## polar orthorhombic HfO2 (space group 29) with cation-site Ca at 3.12% and compensating O vacancies on 1.56% of the O sublattice, (001)-oriented film at +2% epitaxial strain, biaxial, one Hf31CaO63 special quasirandom structure, uniform switching through the t-phase
DFT-LDA results
remark: not checked against measurements; the tetragonal structure is no minimum here, so the path may pass by others
total energy change on polarization reversal with the dopant configuration frozen: 12.2 meV per formula unit
switched charge density along c divided by two (P_s): 46.7 μC/cm²

## gas-phase reaction e + SnH2Br2 → SnH2Br + Br⁺ + 2e
r2SCAN-D4//ωB97X-D3(BJ) results
remark: not checked against measurements
thermochemical threshold at 0 K: 15.10 eV

## amorphous SiO2 surface bearing 4.1 OH groups per nm², reaction [C5H9O2]* + HfCp(NMe2)3 → NMe2* + [C5H9O2]Hf(C5H5)(NMe2)2 (HfCp(NMe2)3 = (cyclopentadienyl)tris(dimethylamido)hafnium) at a full inhibitor layer of pivalic acid (bound by tBuCOOH + OH* → C5H9O2* + H2O; 2.8 per nm²), less one molecule per cell,, surface cell area 1.45 nm², p = 10 Pa
transition-state theory on optB88-vdW//r2SCAN+rVV10 results
remark: not checked against measurements; from a constrained structure, not a true saddle; one patch of a glass that a learned potential made; the slab has a lower form; with estimated vibrations
log10 of the net rate per site in s⁻¹ at 150 °C, ignoring competing reactions: -13.0
log10 of the net rate per site in s⁻¹ at 250 °C, ignoring competing reactions: -11.1
log10 of the net rate per site in s⁻¹ at 350 °C, ignoring competing reactions: -10.1

## bare TiSi2 (001) substrate (C54 phase), F atom (in F4Mo; bonded to Mo, and to Ti of the surface; one of 2 alike) of reacted MoF6 (split into F4Mo (on Si and Ti) and 2 × F (on Ti)), coverage 0.64 × 10¹⁴ cm⁻²
PBEsol ΔSCF on r2SCAN+rVV10 geometries results
remark: not checked against measurements; the thin slab distorts; the surface is metastable, as it has a lower form; other products may be lower
ΔBE(F 1s) vs. F bonded to Mo in MoF6(g) (adsorbate-free surface work function Φ added): -4.32 eV

## symmetric Σ13(510) grain boundary in FCC Ir with tilt axis [001]
PBEsol + spin-orbit coupling + Landauer transport results
remark: the same calculation in r2SCAN missed its lab check
AR: 0.581 fΩ m²
mean reflection coefficient for electrons: 52.9 %
ballistic Landauer conductance per unit area: 0.9114 ×10¹⁵ S/m²

## amorphous indium gallium zinc oxide with an atomic ratio of In:Ga:Zn = 4:2:3, O atom (neighbours Ga at 1.82 Å (which has 4 O), Ga at 1.83 Å (4 O), In at 2.20 Å (6 O)), defect-free, melt-quenched sample 3, broadened by 1 eV, energy scale aligned to the experimental peak of ZnO
r2SCAN with a full core hole results
remark: such values missed their lab check; a learned potential made the glass
E_onset (O K-edge, σ = 0.25 Mb): 532.43 eV
center of mass of the O K-edge XAS spectrum between 528 and 548 eV: 538.96 eV
position of the 1st of 3 absorption peaks at the O K edge: 534.6 eV
O K-edge absorption peak energy (2nd of 3 peaks): 537.2 eV
position of the 3rd of 3 oxygen K-edge X-ray absorption peaks: 546.5 eV

## two-atom system of uncharged Ar and Ca in free space, Ca → Ar (at rest), vs. E_lab, classical scattering on the repulsive part of V(r), lowest state found
scalar-relativistic r2SCAN results
remark: not checked against measurements
nuclear stopping cross section at 200 eV: 373 eV Å²
nuclear stopping cross section at 601 eV: 616 eV Å²
nuclear stopping cross section at 2003 eV: 933 eV Å²
nuclear stopping cross section at 6010 eV: 1220 eV Å²

## Al (space group Fm-3m), Mn on one Al site paired with F displaced from the center of a second, vacant Al site, supercell with 108 lattice sites
RPBE on rescaled r2SCAN geometries results
remark: the same calculation in r2SCAN missed its lab check on indium's pairs in Cu and Ag; takes r2SCAN's k-mesh correction, which is too large for this functional; may include binding to the vacancy beside F; may not be converged with the k-mesh
maximum binding energy among the configurations examined (attraction positive): 0.096 eV

## anatase TiO2:Te (2 Te_Ti per 8 f.u.), single quasirandom cell, relaxed to σ = 0, SG P-1, ideal anatase axes a ≤ b, one domain, 0 K, constant strain
DFT (PBEsol) results
remark: the same calculation in r2SCAN+rVV10 missed its lab check
mean static dielectric constant ε_0: 41.5
zero-frequency relative permittivity along a: 27.4
static permittivity ε_b: 47.7
static permittivity ε_c: 49.5

## gas-phase dissociation BH2Et → BHEt + H
r2SCAN-D4//ωB97X-D3(BJ) results
remark: not checked against measurements
D_0: 4.22 eV

## InGaZnO4 in the amorphous state, Zn atom (bonded to 4 O; 2.50 Å from the defect) at interstitial H (charge +1; as a hydroxyl; nearest metals Zn at 2.4 Å, Zn at 2.5 Å, Zn at 2.6 Å, In at 2.7 Å and Zn at 2.9 Å)
LAK on r2SCAN geometries results
remark: such values missed their lab check; a learned potential made the glass; includes a lasting rearrangement of the glass
⁶⁷Zn quadrupolar coupling constant C_Q: -19.0 MHz

## non-crystalline In-Zn oxide of metal composition In:Zn = 1:1, Zn atom (bonded to 4 O at 1.87 to 2.05 Å), sample 1, generated by quenching, no defect introduced
r2SCAN meta-GGA results
remark: such values missed their lab check; a learned potential made the glass
⁶⁷Zn quadrupolar coupling constant C_Q: -21.1 MHz
electric-field-gradient (EFG) asymmetry η: 0.55

## wurtzite AlN with Ca on 25% of the cation sites and Ti on 25% of the cation sites, stress-free, one quasi-random Al24Ca12Ti12N48 cell
r2SCAN+rVV10 results
density: 3.337 g/cc
effective polar phonon frequency normal to the c axis: 553 cm-1
effective frequency of polar phonons polarised along c: 473 cm-1

## the gas-phase reaction Al2Cl6 → 2 AlCl3
optB88-vdW//PBE0-D3(BJ) results
remark: not checked against measurements
enthalpy of dissociation at 298 K: 120.0 kJ/mol

## CoSi2 (space group Fm-3m), free-standing 0.61 nm thick (111) film, 6 atomic layers, both faces Si-terminated and cut 0.77 Å above the next Co layer, with 8.2 F atoms/nm² adsorbed in an ordered layer on the top face
r2SCAN meta-GGA results
remark: this method missed its lab check on elements' work functions; may not be converged in k-points
WF (avg. of top and bottom faces): 5.60 eV

## gaseous BMe(OMe), name: methoxo(methyl)boron
ωB97X-D3(BJ) results
B(center)–C(ligand) distance: 1.568 Å
d(B–O): 1.336 Å
bond angle ∠(C–B–O): 124 °

## otherwise clean Si(001)-2×1 with one P atom in the nearest like top site not bonded to the site, reaction SiH2Cl* → SiHCl* + H* (decomposition of an adsorbed fragment; the group's H moves to a surface Si atom that is three or more bonds from its site, and its Si atom bonds to a surface Si atom that is two bonds from its site) at the two atoms of one dimer (Si-SiH2Cl and Si-Cl), 2.36 nm² surface cell
transition-state theory on r2SCAN+rVV10 results
remark: this method missed its lab check on barriers; a bare dimer is flat rather than buckled in some state; a lower path may exist; its electronic state is in doubt
decadic logarithm of the kinetic constant for passing over the barrier, k in s⁻¹, at 400 °C: 6.7
decadic logarithm of the kinetic constant for passing over the barrier, k in s⁻¹, at 600 °C: 8.1
decadic logarithm of the kinetic constant for passing over the barrier, k in s⁻¹, at 800 °C: 9.0
decadic logarithm of the kinetic constant for passing over the barrier, k in s⁻¹, at 1000 °C: 9.6

## BaTl4 (space group C2/m), r2SCAN-relaxed structure, b < c < a
r2SCAN meta-GGA results
mean Fermi velocity v_F: 5.96 ×10⁵ m/s

## NH2/OH/NH-terminated a-Si2N2O (1.7, 3.4 and 3.4 groups/nm², respectively), etch step (*NH)2(*O)Si(OH) + HF(g) → (*NH)2(*O)SiF + H2O(g) (HF replacing OH), reacting Si: initial d(Si-O) = 1.62, 1.66 Å, d(Si-N) = 1.70, 1.73 Å, 1.62 Å bond broken, 1.18 nm² supercell
rev-vdW-DF2//r2SCAN+rVV10 results
remark: not checked against measurements; one patch of a glass that a learned potential made; one site of one small amorphous model; the surface is metastable, as it has a lower form
E_ads = E(surface + reactant) − E(surface) − E(reactant): -0.61 eV

## Os (space group P63/mmc), free-standing (10-10) nanofilm (thickness 0.47 nm), 4 atomic planes, both surfaces ending in Os 0.79 Å above the adjacent plane as cut
PBEsol on rescaled r2SCAN geometries results
remark: this method missed its lab check on elements' work functions
work function Φ: 5.15 eV

## the reaction N2H4* + O* → NH2NH* + OH* on Mo(110) precovered with 10.7 O per nm², 1.12 nm² cell
rev-vdW-DF2 results
remark: the layer has a lower arrangement that the search missed; the layer rearranges into a higher form than its reference, and a lower one may exist
N–H distance in the transition state, breaking bond: 1.58 Å
hydrogen-oxygen distance in the activated complex (bond being formed): 1.09 Å
rigid-slab imaginary frequency at the first-order saddle point, given as a positive number: 375 cm-1
Bader charge on the adsorbate in the transition state (net): -0.87 e
ZPE correction to E_a,fwd: -0.13 eV

## organosilicate glass (SiCOH) with one methyl group to three Si (modelled as Si30C10O55H30), reaction Si-CH3 + H2O → Si-OH + CH4 of one molecule with one Si-CH3 bond, at one 1.83 Å bond picked for a low product, with the attacked Si bonded to 3 O and 1 C, and the leaving C to 3 H and 1 Si at angles of 109°, 112° and 113° to the bond
transition-state theory on r2SCAN+rVV10 results
remark: not checked against measurements; the glass is a bond-switching model; no tunnelling or back reaction
log10(A/s⁻¹) at 25 °C (ZPE term included in A): 14.8
decadic logarithm of the rate coefficient in s⁻¹ for a molecule in the site neighbouring the bond at 400 °C: 1.9
log10(r/s⁻¹) for the per-bond rate r at 400 °C and an equilibrium gas pressure of 1 bar: -5.9
log10(A/s⁻¹) at 400 °C (ZPE term included in A): 13.5
decadic logarithm of the rate coefficient in s⁻¹ for a molecule in the site neighbouring the bond at 900 °C: 6.5
log10(r/s⁻¹) for the per-bond rate r at 900 °C and an equilibrium gas pressure of 1 bar: -1.2

## one copper atom on free-standing graphene with a double vacancy whose 4 edge atoms are replaced by oxygen, adsorbed state, relaxed
r2SCAN+rVV10 results
remark: this method missed its lab check
distance from the sheet's mid-plane: 2.14 Å

## hydroxylated monoclinic HfO2(-111), with 2.3 terminal OH and 2.3 bridging OH per nm², surface Hf atom (bonded to 6 O, and to O of the adsorbate; 1.8 Å below the adsorbate-free surface's top heavy atom) beside intact adsorbed MoO2Cl2, coverage 0.76 per nm²
PBEsol ΔSCF on r2SCAN+rVV10 geometries results
remark: its lab check passed, but had no case like this; its calibration, in a metal, may not carry over; less sure for a transition metal in a compound
Hf 4f7/2 BE (vs. E_vac of the adsorbate-free surface, one-point calibration to experiment): 21.04 eV

## P63mc phase of ZnO incorporating 1.2×10²¹ F atoms per cm³ in place of 2.78% of its O atoms, without spin-orbit coupling, periodic arrangement of neutral dopant atoms, undoped bulk r2SCAN cell dimensions
TASK on r2SCAN geometries results
remark: the same calculation in HSE06 missed its lab check
conductivity effective mass along c (pristine host, rigid-band model, same electron density): 0.447 m_e
Drude effective mass transverse to the c axis of the dopant-free host with the same number of electrons in rigid bands: 0.467 m_e

## interstitial chlorine in amorphous indium gallium zinc oxide (In:Ga:Zn = 5:1:6), at a site where it rests at charge -1 as a chloride ion, with Cl bonded to Zn at 2.44 Å, Zn at 2.49 Å, In at 2.63 Å, In at 2.68 Å, Fermi level at the conduction band minimum, against ½Cl2
HSE06 hybrid DFT results
remark: a learned potential made the glass; not checked against measurements; one site in one model
formation energy in charge state -1: 0.35 eV

## In2O3 in the amorphous state, In atom (bonded to 6 O at 2.07 to 2.42 Å), sample 4, generated by quenching, no defect introduced
r2SCAN meta-GGA results
remark: such values missed their lab check, which had only other elements; a learned potential made the glass
¹¹⁵In quadrupolar coupling constant C_Q: 138 MHz
electric-field-gradient (EFG) asymmetry η: 0.84

## gas-phase electron-impact dissociative ionization e + Ga(OH)2 → Ga(OH)⁺ + OH + 2e
ωB97M-V//ωB97X-D3(BJ) results
remark: not checked against measurements
thermochemical threshold at 0 K: 11.68 eV

## an isolated pair of neutral C and Hf atoms, lowest electronic state found, spin-unrestricted
scalar-relativistic r2SCAN results
remark: spin-contaminated, so the true ground state's may differ
number of spin-up minus spin-down electrons with the atoms 0.25 Å apart: 0.00
number of spin-up minus spin-down electrons with the atoms 0.3 Å apart: 0.00
number of spin-up minus spin-down electrons with the atoms 0.35 Å apart: 0.00
number of spin-up minus spin-down electrons with the atoms 0.6 Å apart: 0.00
number of spin-up minus spin-down electrons with the atoms 1.2 Å apart: 0.00

## non-crystalline In-Zn oxide of metal composition In:Zn = 1:3, O atom (neighbours Zn at 1.94 Å (which has 4 O), Zn at 2.02 Å (5 O), Zn at 2.03 Å (4 O), Zn at 2.07 Å (4 O)), defect-free, melt-quenched sample 2, broadened by 1 eV, energy scale aligned to the experimental peak of ZnO
r2SCAN with half a core hole results
remark: not checked against measurements; a learned potential made the glass
X-ray absorption cross-section σ at O K-edge peak 1 of 3: 1.45 Mb
O K-edge XAS peak cross-section (peak 2 of 3): 0.93 Mb
absolute height of the 3rd of 3 oxygen K-edge absorption peaks: 0.56 Mb

## amorphous indium gallium zinc oxide with an atomic ratio of In:Ga:Zn = 5:1:3, Zn atom (bonded to 4 O at 1.91 to 2.03 Å), sample 4, generated by quenching, no defect introduced
r2SCAN meta-GGA results
remark: such values missed their lab check; a learned potential made the glass
⁶⁷Zn quadrupolar coupling constant C_Q: -17.5 MHz
electric-field-gradient (EFG) asymmetry η: 0.58

## Ag
RPBE results
remark: not checked against measurements
ρλ at constant λ: 8.91 ×10⁻¹⁶ Ω m²